DFT results

AlCl2(H2O)-AsH2 AlAs cluster at the second transition state of aqueous Br2 oxidation of its Al-As bond, 3 further explicit waters, etchant at 1 mol/L, multistep oxidation; at this point: Al-As breaks / ωB97M-V/SMD//B3LYP-D4 / Al–As(leaving group) Wiberg bond index: 0.18 / IAO-derived charge of the aluminum center: 1.19 e / IAO charge on the leaving As: 0.39 e
Mo5Si3 (space group I4/mcm), W5Si3-type structure, in shear on (110) along [1-11], other stresses relaxed / RPBE (remark: the same calculation in r2SCAN missed its lab check) / ideal shear strength (ISS) taken as the first peak in true stress: 17.4 GPa